Formula & Space group & System & Functional & Result \\
\hline
Rh2 Sc1 Zr1 & Fm-3m, #225 & - & r²SCAN & heat of formation -0.95 eV per atom \\
Sr2H4Se3S & Cm & - & HSE06+D3(BJ) & cell volume per atom 22.6 Å3/atom \\
Hf3 S1 Se7 Ti1 & P3m1, #156 & - & HSE06+D3(BJ) & heat of formation -1.51 eV per atom \\
Sb2SnSe5 & P1 & -1.6% biaxial strain in the (001) plane & SevenNet-l3i5+D3(BJ) (machine-learned potential) & cell volume per atom 30.6 Å3/atom \\
Ca1 Cs1 H4 K1 & I4mm, #107 & - & AFQMC & cohesive energy 2.249 eV per atom \\
Ag1 Al4 & I4/mmm, #139 & - & EAM (force field) & cell volume per atom 16.6 Å3/atom \\
Al2SSe2 & Cc & -2% biaxial strain in the (010) plane & PBEsol & strain energy 4.263 meV/atom; mean in-plane normal stress in the tension-positive convention -1.493 GPa \\
Mn1 Nb4 & I4/m, #87 & +1% biaxial strain in the (001) plane & PBEsol & lowest optical phonon frequency at Γ (imaginary shown as negative) 154.2 cm⁻¹ \\
Cl1 Sb1 Se1 & C2/m, #12 & - & r2SCAN+D3(BJ) & lowest optical phonon frequency at Γ (imaginary shown as negative) 23.52 cm⁻¹ \\
Au1 Br2 Cs1 & C2/m, #12 & - & PBEsol & density 3.752 g cm⁻³; mean NN distance 2.689 Å; mean separation ⟨d⟩ between cesium and its 6 closest neighbors 3.617 Å \\
Mg5 Y1 & Cmmm, #65 & - & r²SCAN & lattice parameter a 4.562 Å; unit-cell edge length b 13.34 Å; unit cell dimension c 4.820 Å; density 2.382 g cm⁻³; mean NN distance 3.141 Å; shortest Mg–neighbor distance in the first coordination shell 3.015 Å \\
Ti3MgC & Pm-3m & - & GAM & heat of formation -0.09 eV per atom \\
CaO2 & Cmcm & - & PBEsol & lowest optical phonon frequency at Γ (imaginary shown as negative) 27.36 cm⁻¹ \\
B2 Ga1 In1 N4 & I-42m, #121 & -0.8% uniaxial strain along [001] & r²SCAN & lattice parameter a 4.098 Å; unit cell dimension c 8.764 Å; density 5.916 g cm⁻³; mean NN distance 1.749 Å; shortest B–neighbor distance in the first coordination shell 1.666 Å; longest B bond length in the first coordination shell 1.666 Å \\
Al2Ga2TiO8 & C2/m & - & SevenNet-0 (machine-learned potential) & polycrystalline shear wave velocity 4.024 km/s; Debye temperature ΘD from the average sound velocity 599.4 K \\
C1 Si1 Sn2 & P3m1, #156 & +2% uniaxial strain along [0001], other dimensions held & rSCAN & electronic DOS in a window of about ±0.2 eV centered on the Fermi energy 0.169 states/eV per atom \\